Calculated properties

Q: What does DFT (PBE) give for NaScF4 (space group R-3m) (remark: doubtful)?
A: The orientationally averaged effective hole mass (harmonic average) is 2.880 m_e.

Task: estimate the PET-OMAD-S+D3(BJ) (machine-learned potential) result for I3RbSr (space group No. 62) (remark: doubtful: it relaxed to a cell whose proportions differ from the given one's by over 8%).
Answer: atomic volume 39.1 Å³ per atom

Q: What does MACE-MPA-0 (machine-learned potential) give for ordered In0.5Al0.5P0.5Sb0.5 (space group No. 156) (remark: without LO-TO splitting)?
A: The highest phonon wavenumber at q = 0 (without LO–TO splitting) is 398 cm⁻¹.

Task: estimate the DFT (PBE) result for NiPd (space group No. 164).
Answer: DOS within ~0.2 eV of EF 1.986 states/eV per atom, Fermi-surface average of vF 1.970 10⁵ m/s, DOS spin polarization near EF -75.72 % and maximum site-projected spin moment 0.817 μB

Task: estimate the DFT (LDA) result for Zn2SeTe (space group R-3m).
Answer: DOS within ~0.2 eV of EF 0.325 states/eV per atom and Fermi-surface average of vF 6.336 10⁵ m/s

Task: estimate the PET-MAD-S 1.6 (machine-learned potential) result for Cd3ZnSe4 (space group Cm) (remark: without LO-TO splitting).
Answer: highest phonon wavenumber at q = 0 (without LO–TO splitting) 209 cm⁻¹

Task: estimate the RPBE result for Zr3Si5C8 (space group P3m1) (+2% uniaxial strain along [0001], other dimensions held).
Answer: average electron effective mass 0.86 m_e

Task: estimate the HSE06@PBE result for B6NP5 (space group No. 8) (shear strain of +3% between the [100] and [010] directions).
Answer: theoretical smallest direct gap 2.674 eV

Task: estimate the PBE0 result for CuGa5Se8 (space group No. 111) (constrained to the CuIn5Se8 lattice).
Answer: theoretical electronic band gap 1.71 eV

Q: What does PBE+D3(BJ) give for LiP5YZn6 (space group No. 107) (at a pressure of 1 GPa)?
A: The DOS within ~0.4 eV of EF is 0.243 states/eV per atom.

Task: estimate the MS2 result for rhombohedral antimony (+1% strain along [11-20], no Poisson relaxation).
Answer: E_strained − E_unstrained 0.908 meV atom⁻¹ and stress along the uniaxial loading direction (positive for tension) 0.971 GPa

Task: estimate the PBE+D3(BJ) result for AlAs3B2 (space group No. 164).
Answer: lattice parameter along the a axis 3.363 Å, cell length c 19.86 Å, crystallographic density Dx 4.666 g/cm^3 and avg. NN distance rNN 2.084 Å

Q: What does DFT (PBEsol) give for Cr3Si-type NiV3?
A: The DOS within ~0.2 eV of EF is 1.347 states/eV per atom.

Q: What does PBE+U give for B4Co3Hg3O12 (space group No. 146)?
A: The maximum site-projected spin moment is 2.720 μB.

Task: estimate the PET-OMAD-S (machine-learned potential) result for AlP2Sb (space group No. 160) (remark: without LO-TO splitting).
Answer: highest phonon wavenumber at q = 0 (without LO–TO splitting) 472 cm⁻¹

Q: What does DFT (r2SCAN) give for O12P3RbSn2 (space group No. 148) (-0.8% [0001] uniaxial strain)?
A: The average lateral strain is 0.314 %.